## C12H4Br4O2 in P21/c
HSE06+D3(BJ) results
wavenumber of the lowest-lying optical phonon at the Brillouin zone centre (negative if imaginary): 32.12 cm⁻¹

## C4O2Te4 in P21/c
SCAN results
orientationally averaged effective hole mass (harmonic average): 1.317 m₀

## MgHf2O5 in Cmcm
r2SCAN results
remark: doubtful
effective mass of electrons: 0.51 m₀

## 1T-VS2 in P-3m1, -1% biaxial strain in the (10-10) plane
SCAN+rVV10 results
computed energy band gap: 0.0 eV